Computed values

DFT (PBEsol) run on tetragonal Ni6Pd2CoFe3 (P4mm), +0.5% biaxial strain in the (110) plane finished: N(E) within ~0.4 eV of EF = 0.849 states/eV per atom, spin polarisation near the Fermi level = -57.32 %, maximum local spin moment = 2.985 Bohr magnetons, E_strained − E_unstrained = 0.785 meV atom⁻¹, average in-plane stress (tensile positive) = 2.186 GPa